Computed values

crystal	system	functional	remark	result
indium gallium oxide (amorphous, 1 In per 5 Ga)	Ga atom (bonded to 4 O; 3.98 Å from the defect) at an O vacancy holding one H (charge +1; as H on metal; the missing O was bonded to 1 In and 2 Ga; nearest metals Ga at 1.6 Å, In at 2.3 Å, Ga at 2.7 Å, Ga at 2.9 Å and Ga at 3.2 Å)	HSE06 on r²SCAN geometries	such values missed their lab check; a learned potential made the glass; includes a lasting rearrangement of the glass	NQCC C_Q for Ga-71 12.3 MHz
gallium zinc oxide (amorphous, 5 Ga per 1 Zn)	Ga atom (bonded to 4 O; 3.70 Å from the defect) at interstitial H (charge -1; as a hydroxyl; nearest metals Ga at 2.4 Å, Ga at 2.5 Å, Ga at 2.6 Å, Ga at 2.6 Å and Ga at 2.9 Å)	r²SCAN	such values missed their lab check; a learned potential made the glass; metals trap two of the electrons; includes a lasting rearrangement of the glass	NQCC C_Q for Ga-71 21.7 MHz; η (EFG) 0.20
indium gallium oxide (amorphous, 1 In per 2 Ga)	Ga atom (neighbours O at 1.78, 1.90 and 1.97 Å; H at 1.54 Å; nearest metal Ga at 2.94 Å; 1.54 Å from the defect) at an O vacancy with one H 4.3 Å away (charge +1; as H on metal; the missing O was bonded to 1 In and 2 Ga; the metals nearest to the vacant site are Ga at 1.9 Å, In at 2.0 Å, Ga at 2.3 Å, In at 2.9 Å and Ga at 3.5 Å)	r²SCAN	such values missed their lab check; a learned potential made the glass	NQCC C_Q for Ga-71 -31.1 MHz; η (EFG) 0.76
gallium zinc oxide (amorphous, 1 Ga per 1 Zn)	Ga atom (bonded to 4 O at 1.84 to 1.91 Å) (the lower in coupling of 2 such), quenched structure 8, no defects	r²SCAN with semicore states	such values missed their lab check; a learned potential made the glass	NQCC C_Q for Ga-71 -23.7 MHz
gallium zinc oxide (amorphous, 1 Ga per 2 Zn)	Ga atom (bonded to 4 O; 2.90 Å from the defect) at an O vacancy (charge +2; the missing O was bonded to 1 Ga and 2 Zn; nearest metals Zn at 2.3 Å, Zn at 2.6 Å, Ga at 2.9 Å, Zn at 3.1 Å and Zn at 3.1 Å)	LAK on r²SCAN geometries	such values missed their lab check; a learned potential made the glass	NQCC C_Q for Ga-71 26.9 MHz
a-InGaZnO (In:Ga:Zn = 3:2:1)	Ga atom (bonded to 5 O; 3.32 Å from the defect) at an O vacancy (charge +2; the missing O was bonded to 1 In, 1 Ga and 1 Zn; nearest metals Ga at 2.1 Å, Zn at 2.1 Å, In at 2.2 Å, Ga at 3.1 Å and Ga at 3.3 Å)	r²SCAN	such values missed their lab check; a learned potential made the glass	NQCC C_Q for Ga-71 -23.0 MHz; η (EFG) 0.30
gallium zinc oxide (amorphous, 2 Ga per 1 Zn)	Ga atom (bonded to 4 O at 1.84 to 1.89 Å) (the higher in coupling of 2 such), quenched structure 4, no defects	LAK on r²SCAN geometries	such values missed their lab check; a learned potential made the glass	NQCC C_Q for Ga-71 25.0 MHz
amorphous Ga₂O₃ (a-Ga₂O₃)	Ga atom (bonded to 4 O; 3.67 Å from the defect) at an O vacancy (charge +2; the missing O was bonded to 3 Ga; nearest metals Ga at 2.1 Å, Ga at 2.1 Å, Ga at 2.2 Å, Ga at 3.1 Å and Ga at 3.1 Å)	LAK on r²SCAN geometries	such values missed their lab check; a learned potential made the glass	NQCC C_Q for Ga-71 -25.0 MHz